Lu2Co2O3Se2 (space group I4/mmm) by DFT (r2SCAN) (remark: not the ground state) -> mean density of states in a window of roughly ±0.2 eV centred on EF 0.193 states/eV per atom, electron spin polarization in an energy window around EF -75.99 %, maximum site-projected spin moment 2.498 μ_B
CrZrN2 (space group C2/m), spins up-up-down by DFT-PBEsol -> mean density of states in a window of roughly ±0.4 eV centred on EF 0.473 states/eV per atom, electron spin polarization in an energy window around EF 1.82 %, maximum site-projected spin moment 2.153 μ_B, relative energy (ferromagnetic start = 0) 119.1 meV per Cr atom